Computed values

According to MACE-MPA-0 (machine-learned potential), NbSi4C5 (space group P3m1) has a ΔHf of -0.14 eV atom⁻¹. According to DFT-PBE, Zn3HgS2Se2 (space group Pmm2) has a ΔHf of -0.59 eV atom⁻¹. At the AM05 level, Ti3Mo3C5 (space group Cm) shows a ΔHf of -0.63 eV atom⁻¹. At the SevenNet-l3i5 (machine-learned potential) level, Pt8SiGe3 (space group P-6m2) (remark: doubtful: it relaxed to a cell whose proportions differ from the given one's by over 8%) shows a ΔHf of -0.35 eV atom⁻¹. At the DFT (LDA) level, Ca3ZnO4 (space group P-6m2) shows a ΔHf of -2.89 eV atom⁻¹. At the MACE-MPA-0 (machine-learned potential) level, SrCd2As2 (space group P-3m1) shows a ΔHf of -0.64 eV atom⁻¹. According to PET-MAD-S 1.6+D3(BJ) (machine-learned potential), Be2InN2Cl (space group P-6m2) has a ΔHf of -0.56 eV atom⁻¹. According to DFT-PBEsol, CdCu3O4 (space group Cm) has a ΔHf of -0.56 eV atom⁻¹. According to DFT-PBE, Zr2TiO6 (space group P-3m1) has a ΔHf of -3.15 eV atom⁻¹. According to SevenNet-l3i5 (machine-learned potential), MnPd (space group P-6m2) (remark: not the ground state) has a ΔHf of 0.04 eV atom⁻¹. At the revTPSS level, tetragonal chromium monoboride shows a ΔHf of -0.57 eV atom⁻¹. When CrB (orthorhombic, Cmcm) is measured, the formation enthalpy is -75.4 kJ/mol. At the DFT-r2SCAN level, AlIn3As4 (space group P-43m) shows a ΔHf of -0.44 eV atom⁻¹. According to DFT-PBE, manganese gallium nitride (space group Pm-3m) has a ΔHf of -0.32 eV atom⁻¹. At the DFT-PBEsol level, CsKFCl (space group P4/mmm) shows a ΔHf of -2.23 eV atom⁻¹. According to PET-OMAD-S (machine-learned potential), Sc2YN3 (space group Immm) has a ΔHf of -1.97 eV atom⁻¹. According to DFT-PBE, TaNbP2 (space group Imm2) has a ΔHf of -1.02 eV atom⁻¹. According to DFT-PBE, Hg2ZnSSe2 (space group Cm) has a ΔHf of -0.35 eV atom⁻¹. According to MACE-MPA-0 (machine-learned potential), BaSrHf2O6 (space group Amm2) has a ΔHf of -3.53 eV atom⁻¹. According to DFT-PBE, TiSiC2 (space group P6_3mc) has a ΔHf of -0.13 eV atom⁻¹. At the PET-MAD-S 1.6 (machine-learned potential) level, InGaPAs (space group P3m1) shows a ΔHf of -0.36 eV atom⁻¹. According to SevenNet-0 (machine-learned potential), NbCo2Al (space group P4/mmm) has a ΔHf of -0.38 eV atom⁻¹. At the DFT-PBEsol level, TaOS (space group Cmmm) shows a ΔHf of -1.75 eV atom⁻¹. At the LAK level, Ti2CS (space group P63/mmc) (remark: doubtful: it includes the strain energy of another functional's geometry) shows a ΔHf of -1.34 eV atom⁻¹. At the r2SCAN+D3(BJ) level, Nb2Ti2Se5Te3 (space group Pm) shows a ΔHf of -0.91 eV atom⁻¹.